| Crystal | Space group | Method | Result |
|---|---|---|---|
| orthorhombic SrGeOSe2 | P212121 | r2SCAN shifted to the HSE06 gap | direct absorption edge (α = 1 μm⁻¹) 3.54 eV; calculated onset energy in excess of the band gap Eg 0.10 eV; direct absorption edge (α = 10 μm⁻¹) 4.07 eV; α_dir(589 nm) 0.00 per μm; ideal solar cell efficiency for a 0.5 μm thick absorber with direct absorption only 1.1 % |
| orthorhombic RhMgGe | Pnma | r2SCAN | C44 33.5 GPa; C55 48.1 GPa; C66 37.6 GPa |
| orthorhombic CuAg2RbSe2 | Pnnm | r2SCAN+rVV10 shifted to the HSE06 gap | RI at 589 nm (along a) 3.35; refractive index for 589 nm light polarised parallel to the b-axis 3.02; refractive index nc at 589 nm 3.78 |
| tetragonal Pt2Mg4Y | P42/mnm | r2SCAN | modulus of rigidity 26.0 GPa; Young's modulus 69.6 GPa; Poisson's ratio σ 0.34; density ρ 6.81 g/cm^3; B 71.9 GPa; Ranganathan–Ostoja-Starzewski anisotropy index 0.42 |
| orthorhombic Ga8In3Ba3 | Immm | r2SCAN | Bader partial charge averaged over Ba sites 1.17 e; Bader partial charge averaged over In sites -0.16 e; Bader partial charge averaged over Ga sites -0.38 e |
| HfTa5Nb4 | P4/mmm | r2SCAN | compression modulus 176 GPa |
| orthorhombic MnSr3N3 | Cmcm | HSE06 | calculated direct gap Eg^dir 1.72 eV |
| tetragonal La3As2O7Cl | P42/mnm | r2SCAN | absolute value of eQV_zz/h at the chlorine nucleus 3.37 MHz; highest ν_NQR(Cl) 1.72 MHz |
| trigonal SnCs2As2Te6 | P-3 | r2SCAN+rVV10 | mean Bader basin volume V_Bader of Cs 39.2 Å³; mean Bader basin volume V_Bader of Sn 21.0 Å³; mean Bader basin volume V_Bader of As 28.5 Å³; mean Bader basin volume V_Bader of Te 45.5 Å³ |
| monoclinic MoFeCa2O6 | C2/m | r2SCAN+U | Fe 3d orbital occupancy per atom 6.1; VBM-referenced center of mass of the occupied Fe 3d partial DOS -3.97 eV; Mo 4d orbital occupancy per atom 3.3; VBM-referenced center of mass of the occupied Mo 4d partial DOS -6.23 eV; O 2p orbital occupancy per atom 5.1; VBM-referenced center of mass of the occupied O 2p partial DOS -4.26 eV |
| orthorhombic Ge3Te2Se | Pmmn | r2SCAN+rVV10 | electron DOS mass mde 0.67 m_e; effective density of states at the conduction band edge at 300 K 1.4e+19 cm^-3; ΔE to next CB 0.00 eV; hole effective mass mp* 0.12 m_e; valence-band density-of-states effective mass 0.35 m_e; effective valence band density of states (300 K) 5.3e+18 cm^-3 |
| monoclinic AuMg11Y | C2/m | r2SCAN | reflection dip wavelength λ_dip 600 nm; R_min at the reflectivity dip 73 % |
| monoclinic ordered Y3PtTe1.5Se0.5 | C2/m | r2SCAN+rVV10 | avg. Im ε_inter for λ from 800 to 2500 nm 18 |
| cubic FeZnBa2O6 | Fm-3m | r2SCAN+U | L* 58; color coordinate a* -1; b* coordinate in CIELAB colour space 5; CIELAB chroma 5 |
| Co7Sb2O12 | C2 | HSE06 | calculated band-gap energy 2.14 eV |
| orthorhombic CeKTeBr2 | Cmcm | r2SCAN+rVV10 | Vzz(K) -0.86 ×10²¹ V/m²; asymmetry parameter η of the K EFG tensor 0.05; absolute value of eQV_zz/h at the potassium nucleus 1.26 MHz; highest ν_NQR(K) 0.629 MHz; Vzz(Te) -12.8 ×10²¹ V/m²; asymmetry parameter η of the Te EFG tensor 0.13 |